AlFeP2S6, sheet, +2.4% uniaxial strain along a shortest lattice vector / RPBE+U / net moment: 0.3 μB/atom
intermetallic GdNi [Cmcm, #63], -2.4% [001] uniaxial strain / PBE / net moment: 3.6 μB/atom; vs observed: unstrained GdNi (Cmcm): saturation moment per atom = 3.7 μB (bulk magnetization)
Br$_{3}$Cl$_{3}$K$_{2}$Re [R3m, #160], +4.5% shear deformation between [0001] and [1-100] / PW91 / net moment: 0.3 μB/atom
FeNiN [P4/mmm] / PBEsol / net moment: 0.8 μB/atom